coesite (SiO2) (space group C2/c)
functional: HSE06 hybrid DFT
theoretical E_g: 7.6 eV
expt.: SiO2 (quartz, P3121): band gap = 9.0 eV (approximate)

KAgHgS2 (space group C2/m)
functional: evGW@r²SCAN
theoretical E_g: 1.2 eV

SiCl3 (space group R-3), +2.25% [1-100]/[11-20] shear strain
functional: DD-r²SCANH
remark: doubtful: the k-points may have missed a band edge, or a crossing of bands
theoretical E_g: 8.5 eV

Bi2Se3 (space group P31c)
functional: HSEsol
theoretical E_g: 1.2 eV
expt.: Bi2Se3 (R-3m): band gap = 0.29 eV

Ba2TiGeO6 (space group P4/mmm), fixed Ba2ZrGeO6 cell
functional: HSE06 hybrid DFT
theoretical E_g: 2.8 eV

MnSe (space group P6_3/mmc), collinear uudd ordering
functional: DFT-LDA
theoretical E_g: 0.0 eV
expt.: MnSe (NaCl type, Fm-3m): band gap = 2.5 eV

ordered TaInOBr0.5Cl3.5 (space group P1)
functional: DFT-LDA
theoretical E_g: 1.2 eV

C5H5FIN (space group P21/m), at 1.5 GPa
functional: HSE06+D3
theoretical E_g: 3.0 eV